DFT results

- the reaction BH3* + F* → BH2* + HF* on Mo(110) precovered with 10.7 F per nm², 1.12 nm² cell: r2SCAN+rVV10//rev-vdW-DF2 (remark: the same calculation in rev-vdW-DF2 missed its lab check on clean surfaces' barriers; the layer has a lower arrangement that the search missed; the layer rearranges into a higher form than its reference, and a lower one may exist) difference in gas-referenced transition-state energy between the covered and clean surfaces (covered − clean) 0.53 eV
- reaction Ru(Cp)* → Ru(cyclo[CCHCHCHCH])* + H* on Ru(0001) precovered with 3.9 CN per nm², 1.02 nm² cell: optB88-vdW//rev-vdW-DF2 (remark: the same calculation in rev-vdW-DF2 missed its lab check on clean surfaces' barriers; it binds differently on the clean surface) difference in gas-referenced transition-state energy between the covered and clean surfaces (covered − clean) -0.31 eV